Simulation summary

According to DFT-r2SCAN, Pd6AgZn (P4/mmm, no. 123) has an unscreened Drude plasma energy of 6.11 eV, a smallest principal value of unscreened ħω_p of 6.05 eV, a negative of the ratio of the real to the imaginary part of the permittivity at 633 nm of 0.58, a total solar absorptance of an opaque surface of 29 %, a fraction of daylight transmitted by a 10-nm-thick film of 26 % and a width of the hyperbolic frequency range of 0.00 eV. According to DFT-r2SCAN, Ca2IrGa6 (C2/m, no. 12) has an unscreened Drude plasma energy of 3.62 eV, a smallest principal value of unscreened ħω_p of 3.29 eV, a lowest-energy plasmon of 14.14 eV, a negative of the ratio of the real to the imaginary part of the permittivity at 633 nm of 0.10, a total solar absorptance of an opaque surface of 40 % and a fraction of daylight transmitted by a 10-nm-thick film of 18 %. At the DFT-r2SCAN level, LaYAlGe (Amm2, no. 38) shows an unscreened Drude plasma energy of 2.79 eV, a smallest principal value of unscreened ħω_p of 2.03 eV, a lowest-energy plasmon of 13.02 eV, a total solar absorptance of an opaque surface of 53 %, a fraction of daylight transmitted by a 10-nm-thick film of 29 % and a width of the hyperbolic frequency range of 0.00 eV. At the DFT-r2SCAN level, Pd3Te2 (Ibam, no. 72) shows an unscreened Drude plasma energy of 4.21 eV, a smallest principal value of unscreened ħω_p of 3.59 eV, a lowest-energy plasmon of 16.48 eV, a negative of the ratio of the real to the imaginary part of the permittivity at 633 nm of 0.44, a total solar absorptance of an opaque surface of 38 % and a fraction of daylight transmitted by a 10-nm-thick film of 34 %. At the DFT-r2SCAN level, Pd6InSn (P4/mmm, no. 123) shows an unscreened Drude plasma energy of 4.31 eV, a smallest principal value of unscreened ħω_p of 4.26 eV, a negative of the ratio of the real to the imaginary part of the permittivity at 633 nm of 0.40, a total solar absorptance of an opaque surface of 37 %, a fraction of daylight transmitted by a 10-nm-thick film of 18 % and a width of the hyperbolic frequency range of 0.00 eV. At the DFT-r2SCAN level, YMg6Ag2 (P4/mmm) shows an unscreened Drude plasma energy of 6.25 eV, a smallest principal value of unscreened ħω_p of 5.47 eV, a lowest-energy plasmon of 10.60 eV, a negative of the ratio of the real to the imaginary part of the permittivity at 633 nm of 1.0, a total solar absorptance of an opaque surface of 20 % and a fraction of daylight transmitted by a 10-nm-thick film of 21 %. According to DFT-r2SCAN, La2Ru12P7 (P-6, no. 174) has an unscreened Drude plasma energy of 1.94 eV, a smallest principal value of unscreened ħω_p of 1.29 eV, a lowest-energy plasmon of 20.94 eV, a total solar absorptance of an opaque surface of 45 %, a fraction of daylight transmitted by a 10-nm-thick film of 20 % and a width of the hyperbolic frequency range of 0.00 eV. At the DFT-r2SCAN level, PtRh2Te2 (Ibam, no. 72) shows an unscreened Drude plasma energy of 2.96 eV, a smallest principal value of unscreened ħω_p of 2.67 eV, a lowest-energy plasmon of 20.87 eV, a total solar absorptance of an opaque surface of 43 %, a fraction of daylight transmitted by a 10-nm-thick film of 23 % and a width of the hyperbolic frequency range of 0.00 eV. According to DFT-r2SCAN, Sc2MgP2 (P4/mbm) has an unscreened Drude plasma energy of 1.84 eV, a smallest principal value of unscreened ħω_p of 1.66 eV, a lowest-energy plasmon of 17.03 eV, a total solar absorptance of an opaque surface of 53 %, a fraction of daylight transmitted by a 10-nm-thick film of 28 % and a width of the hyperbolic frequency range of 0.00 eV. According to DFT-r2SCAN, ScZr5Zn4 (P4/mmm) has an unscreened Drude plasma energy of 2.21 eV, a smallest principal value of unscreened ħω_p of 1.42 eV, a lowest-energy plasmon of 15.12 eV, a total solar absorptance of an opaque surface of 43 %, a fraction of daylight transmitted by a 10-nm-thick film of 19 % and a width of the hyperbolic frequency range of 0.00 eV. At the DFT-r2SCAN level, Eu3BeO5 (Pnma, no. 62) shows an unscreened Drude plasma energy of 0.39 eV, a smallest principal value of unscreened ħω_p of 0.24 eV, a lowest-energy plasmon of 13.54 eV, a total solar absorptance of an opaque surface of 88 %, a fraction of daylight transmitted by a 10-nm-thick film of 92 % and a width of the hyperbolic frequency range of 0.00 eV. At the DFT-r2SCAN level, Au4Zn2In (Cmcm, no. 63) shows an unscreened Drude plasma energy of 6.55 eV, a smallest principal value of unscreened ħω_p of 5.21 eV, a lowest-energy plasmon of 10.65 eV, a negative of the ratio of the real to the imaginary part of the permittivity at 633 nm of 1.2, a total solar absorptance of an opaque surface of 21 % and a fraction of daylight transmitted by a 10-nm-thick film of 20 %. According to DFT-r2SCAN, Y3Pt12Ga (P4/mmm, no. 123) has an unscreened Drude plasma energy of 3.61 eV, a smallest principal value of unscreened ħω_p of 2.47 eV, a lowest-energy plasmon of 13.01 eV, a total solar absorptance of an opaque surface of 43 %, a fraction of daylight transmitted by a 10-nm-thick film of 14 % and a width of the hyperbolic frequency range of 0.00 eV. According to DFT-r2SCAN, ordered V2In0.5Al0.5 (P4/mmm, no. 123) has an unscreened Drude plasma energy of 2.89 eV, a smallest principal value of unscreened ħω_p of 0.89 eV, a lowest-energy plasmon of 17.54 eV, a total solar absorptance of an opaque surface of 46 %, a fraction of daylight transmitted by a 10-nm-thick film of 17 % and a width of the hyperbolic frequency range of 0.06 eV. At the DFT-r2SCAN level, TaW7 (P4/mmm, no. 123) shows an unscreened Drude plasma energy of 6.35 eV, a negative of the ratio of the real to the imaginary part of the permittivity at 633 nm of 0.04, a total solar absorptance of an opaque surface of 38 %, a fraction of daylight transmitted by a 10-nm-thick film of 20 %, a width of the hyperbolic frequency range of 0.00 eV and a mean interband ε″ (800–2500 nm) of 28. According to DFT-r2SCAN, YNiAl4Ge2 (R-3m, no. 166) has an unscreened Drude plasma energy of 3.47 eV, a smallest principal value of unscreened ħω_p of 2.70 eV, a lowest-energy plasmon of 15.89 eV, a total solar absorptance of an opaque surface of 51 %, a fraction of daylight transmitted by a 10-nm-thick film of 20 % and a width of the hyperbolic frequency range of 0.00 eV. At the DFT-r2SCAN level, SrAu2In5 (Immm, no. 71) shows an unscreened Drude plasma energy of 4.88 eV, a smallest principal value of unscreened ħω_p of 4.47 eV, a lowest-energy plasmon of 11.00 eV, a negative of the ratio of the real to the imaginary part of the permittivity at 633 nm of 0.62, a total solar absorptance of an opaque surface of 29 % and a fraction of daylight transmitted by a 10-nm-thick film of 16 %. According to DFT-r2SCAN, YNi4Sn6 (I-42m, no. 121) has an unscreened Drude plasma energy of 3.89 eV, a smallest principal value of unscreened ħω_p of 3.30 eV, a lowest-energy plasmon of 14.34 eV, a total solar absorptance of an opaque surface of 40 %, a fraction of daylight transmitted by a 10-nm-thick film of 21 % and a width of the hyperbolic frequency range of 0.00 eV. According to DFT-r2SCAN, Sr2Au5Ga4 (Fmmm) has an unscreened Drude plasma energy of 4.43 eV, a smallest principal value of unscreened ħω_p of 3.51 eV, a lowest-energy plasmon of 12.02 eV, a negative of the ratio of the real to the imaginary part of the permittivity at 633 nm of 0.79, a total solar absorptance of an opaque surface of 32 % and a fraction of daylight transmitted by a 10-nm-thick film of 33 %. At the DFT-r2SCAN level, platinum monogermanide (PtGe) (C2/m, no. 12) shows an unscreened Drude plasma energy of 5.72 eV, a smallest principal value of unscreened ħω_p of 5.44 eV, a lowest-energy plasmon of 18.96 eV, a total solar absorptance of an opaque surface of 42 %, a fraction of daylight transmitted by a 10-nm-thick film of 21 % and a width of the hyperbolic frequency range of 0.00 eV. According to DFT-r2SCAN, Rh3Zn7 (C2/m, no. 12) has an unscreened Drude plasma energy of 4.87 eV, a smallest principal value of unscreened ħω_p of 3.86 eV, a lowest-energy plasmon of 15.03 eV, a negative of the ratio of the real to the imaginary part of the permittivity at 633 nm of 0.29, a total solar absorptance of an opaque surface of 42 % and a fraction of daylight transmitted by a 10-nm-thick film of 34 %. At the DFT-r2SCAN level, EuAl2Si2 (P-3m1, no. 164) shows an unscreened Drude plasma energy of 2.48 eV, a smallest principal value of unscreened ħω_p of 1.56 eV, a lowest-energy plasmon of 14.60 eV, a total solar absorptance of an opaque surface of 58 %, a fraction of daylight transmitted by a 10-nm-thick film of 32 % and a width of the hyperbolic frequency range of 0.00 eV. At the DFT-r2SCAN level, NdFeSi (P4/nmm, no. 129) shows an unscreened Drude plasma energy of 2.04 eV, a lowest-energy plasmon of 15.28 eV, a total solar absorptance of an opaque surface of 49 %, a fraction of daylight transmitted by a 10-nm-thick film of 35 % and a mean interband ε″ (800–2500 nm) of 32. At the DFT-r2SCAN level, Ba2PdCu (P21/m, no. 11) shows an unscreened Drude plasma energy of 3.45 eV, a smallest principal value of unscreened ħω_p of 2.86 eV, a lowest-energy plasmon of 6.02 eV, a negative of the ratio of the real to the imaginary part of the permittivity at 633 nm of 0.09, a total solar absorptance of an opaque surface of 52 % and a fraction of daylight transmitted by a 10-nm-thick film of 42 %.